At the DD-RSH-CAM with spin-orbit coupling level, Ba3 Nb2 O9 Sr1 (space group P-3m1) shows an offset of the lowest direct gap above the band gap calculated with DD-RSH-CAM of 0.06 eV.
According to DD-RSH-CAM with spin-orbit coupling, LuAlO3 (space group Pnma) has an offset of the lowest direct gap above the band gap calculated with DD-RSH-CAM of 0.00 eV.
According to DD-RSH-CAM with spin-orbit coupling, B2 Mg1 O6 Sr2 (space group C2/m) has an offset of the lowest direct gap above the band gap calculated with DD-RSH-CAM of 0.00 eV.
At the DD-RSH-CAM with spin-orbit coupling level, Sr3Ga3N5 (space group P-1) shows an offset of the lowest direct gap above the band gap calculated with DD-RSH-CAM of 0.00 eV.
At the DD-RSH-CAM with spin-orbit coupling level, Cu2MgSnTe4 (space group I-42m) shows an offset of the lowest direct gap above the band gap calculated with DD-RSH-CAM of 0.00 eV.
According to DD-RSH-CAM with spin-orbit coupling, double perovskite Ba2MgWO6 (space group Fm-3m) has an offset of the lowest direct gap above the band gap calculated with DD-RSH-CAM of 0.06 eV.
According to DD-RSH-CAM with spin-orbit coupling, Ag1 Ga1 S3 Zn1 (space group Cm) has an offset of the lowest direct gap above the band gap calculated with DD-RSH-CAM of 0.06 eV.
According to DD-RSH-CAM, triclinic Mg2V2O7 has an offset of the lowest direct gap above the band gap calculated with DD-RSH-CAM of 0.06 eV.